Calculated properties

Task: estimate the ωB97M-V//ωB97X-D3(BJ) result for the gas-phase reaction HfCl4 + cyclo[OSiH2OSiH2OSiH2OSiH2] → Hf(OSiH2OSiH2OSiH2OSiH2Cl)Cl3 (second reactant: a molecular model of a siloxane ring of four Si; surface modeled: silica) (remark: not checked against measurements; the new group bends back onto the metal, which a surface may not allow).
Answer: reaction enthalpy ΔH_r (298 K) -31.4 kJ mol⁻¹, Δ_rG(100 °C, 1 bar) 32.7 kJ mol⁻¹, Δ_rG(200 °C, 1 bar) 50.3 kJ mol⁻¹, Δ_rG(300 °C, 1 bar) 67.7 kJ mol⁻¹ and Δ_rG(400 °C, 1 bar) 84.9 kJ mol⁻¹

Q: What does CCSD(T)//PBE0-D3(BJ) give for the gas-phase reaction As(NEt2)3 + H2O → As(NEt2)2(OH) + HNEt2 (remark: not checked against measurements)?
A: The ΔrH(298 K) is -18.6 kJ mol⁻¹.

Q: What does CCSD(T)//PBE0-D3(BJ) give for the gas-phase reaction InH2(OMe) → InH3 + HCHO (remark: not checked against measurements)?
A: The ΔrH(298 K) is 120.7 kJ mol⁻¹.

Task: estimate the ωB97M(2)//PBE0-D3(BJ) result for the gas-phase reaction CH2NCCH → CH2N + CHC (remark: not checked against measurements).
Answer: heat of reaction, ΔH, at 298 K 454.8 kJ mol⁻¹

Task: estimate the ωB97M-V//PBE0-D3(BJ) result for the gas-phase reaction Ru(PhEt)(chd) → Ru(PhEt) + chd (PhEt: ethylbenzene, chd: 1,3-cyclohexadiene) (remark: not checked against measurements; unsure, as CCSD(T) disagrees).
Answer: heat of reaction, ΔH, at 298 K 336.6 kJ mol⁻¹

Task: estimate the r2SCAN-D4//ωB97X-D3(BJ) result for the gas-phase abstraction SiH3N(CH3)2 + CH3 → SiH2N(CH3)2 + CH4.
Answer: reaction enthalpy ΔH_r (298 K) -67.2 kJ mol⁻¹

Task: estimate the ωB97M-V//PBE0-D3(BJ) result for the gas-phase reaction Sn(OEt)4 → SnH(OEt)3 + MeCHO (remark: not checked against measurements).
Answer: ΔrH(298 K) 86.9 kJ mol⁻¹, ΔG (298 K, 1 bar) 32 kJ mol⁻¹, ΔG (500 K, 1 bar) -8 kJ mol⁻¹ and ΔG (700 K, 1 bar) -49 kJ mol⁻¹

Task: estimate the optB88-vdW//PBE0-D3(BJ) result for the gas-phase reaction Al(CH3)ClI → AlCl + CH3I (remark: not checked against measurements).
Answer: heat of reaction, ΔH, at 298 K 237.0 kJ mol⁻¹

Task: estimate the PW6B95-D3(BJ)//ωB97X-D3(BJ) result for the gas-phase reaction HfCl4 + SiH(OSiH3)3 → HfHCl3 + SiCl(OSiH3)3 (second reactant: a molecular model of a hydride; surface modeled: silica) (remark: not checked against measurements).
Answer: reaction enthalpy ΔH_r (298 K) 98.2 kJ mol⁻¹

Task: estimate the ωB97M-V//PBE0-D3(BJ) result for the gas-phase reaction RhCl3 + SiH4 → RhHCl2 + SiH3Cl (remark: not checked against measurements; unsure, as CCSD(T) disagrees; a ground state's spin is unsure).
Answer: ΔrH(298 K) -104.5 kJ mol⁻¹, ΔG (298 K, 1 bar) -112 kJ mol⁻¹, ΔG (500 K, 1 bar) -117 kJ mol⁻¹ and ΔG (700 K, 1 bar) -123 kJ mol⁻¹

Task: estimate the ωB97M-V//ωB97X-D3(BJ) result for the exchange reaction TiF4(g) + AlCl3(g) → TiClF3(g) + AlCl2F(g) (remark: not checked against measurements).
Answer: reaction enthalpy ΔH_r (298 K) 5.8 kJ mol⁻¹, Δ_rG(100 °C, 1 bar) -1.7 kJ mol⁻¹, Δ_rG(200 °C, 1 bar) -3.7 kJ mol⁻¹, Δ_rG(300 °C, 1 bar) -5.7 kJ mol⁻¹ and Δ_rG(400 °C, 1 bar) -7.8 kJ mol⁻¹

Q: What does CCSD(T)//PBE0-D3(BJ) give for the gas-phase reaction RuCl2(CO)3 → RuCl(CO)3 + Cl (remark: not checked against measurements)?
A: The heat of reaction, ΔH, at 298 K is 288.5 kJ mol⁻¹.

Task: estimate the r2SCAN-D4//ωB97X-D3(BJ) result for the gas-phase reaction Al(CH3CH(CH3)O)(CH3)2 + Si(OCH3)(OSiH3)3 → Al(CH3CH(CH3)O)(CH3O)(CH3) + Si(CH3)(OSiH3)3 (second reactant: a molecular model of a methoxy group; surface modeled: silica) (remark: not checked against measurements).
Answer: reaction enthalpy ΔH_r (298 K) -26.9 kJ mol⁻¹

Task: estimate the PBE0-D3(BJ) result for the gas-phase reaction Hf(nPr)4 → HfH(nPr)3 + propene (remark: not checked against measurements).
Answer: ΔrH(298 K) 128.6 kJ mol⁻¹ and entropy change of the reaction at 298 K and 1 bar 177 J/(mol K)

Task: estimate the r2SCAN+rVV10//PBE0-D3(BJ) result for the gas-phase reaction vtms → CH3CHCH2 + Si(CH3)2 (vtms: vinyltrimethylsilane, SiC5H12) (remark: not checked against measurements).
Answer: heat of reaction, ΔH, at 298 K 276.1 kJ mol⁻¹

Task: estimate the CCSD(T)//PBE0-D3(BJ) result for the gas-phase reaction cyclo[C(C(CH2)(CH3))CHCHC(CH3)CHCH] → cyclo[C(C(CH2)2)CHCHC(CH3)CHCH] + H (remark: the program warned about an electronic state).
Answer: heat of reaction, ΔH, at 298 K 375.4 kJ mol⁻¹

Q: What does CCSD(T)//PBE0-D3(BJ) give for the gas-phase reaction cyclo[CH(CH3)CH2CH2CH2CH2CH2] → cyclo[CH(CH3)CH2CH2CHCHCH2] + H2 (remark: not checked against measurements)?
A: The heat of reaction, ΔH, at 298 K is 119.4 kJ mol⁻¹.

Task: estimate the RPBE//PBE0-D3(BJ) result for the gas-phase reaction Zn(C2H5)I → Zn(C2H5) + I (remark: not checked against measurements).
Answer: heat of reaction, ΔH, at 298 K 293.8 kJ mol⁻¹

Task: estimate the CCSD(T)//PBE0-D3(BJ) result for the gas-phase reaction Al(C2H5)F2 → AlHF2 + C2H4 (remark: the same calculation in ωB97M-V missed its lab check).
Answer: heat of reaction, ΔH, at 298 K 119.5 kJ mol⁻¹

Task: estimate the ωB97M-V//PBE0-D3(BJ) result for the gas-phase reaction WOBr2 → WBr2 + O (remark: not checked against measurements; a ground state's spin is unsure).
Answer: heat of reaction, ΔH, at 298 K 723.1 kJ mol⁻¹

Task: estimate the r2SCAN-D4//ωB97X-D3(BJ) result for the insertion reaction HfCl4 + SiCl2 → Hf(SiCl3)Cl3 in the gas phase (remark: the same calculation in ωB97M-V missed its lab check on transition metals' reaction enthalpies; the bond is only partly broken in the product).
Answer: reaction enthalpy ΔH_r (298 K) -49.4 kJ mol⁻¹

Task: estimate the r2SCAN-D4//ωB97X-D3(BJ) result for the exchange reaction SnCl4(g) + SiH2Cl2(g) → SnHCl3(g) + SiHCl3(g) (remark: not checked against measurements).
Answer: reaction enthalpy ΔH_r (298 K) -25.5 kJ mol⁻¹

Q: What does r2SCAN-D4//ωB97X-D3(BJ) give for the gas-phase abstraction Ru(chd)(CO)3 + NH2 → Ru(cyclo[CH2CHCHCHCHCH])(CO)3 + NH3 (chd: 1,3-cyclohexadiene) (remark: the same calculation in ωB97M-V missed its lab check on transition metals' reaction enthalpies)?
A: The reaction enthalpy ΔH_r (298 K) is -84.9 kJ mol⁻¹.

Q: What does PBE0-D3(BJ)//ωB97X-D3(BJ) give for the gas-phase protolysis SiHCl3 + H2O2 → SiCl3OOH + H2?
A: The reaction enthalpy ΔH_r (298 K) is -72.7 kJ mol⁻¹.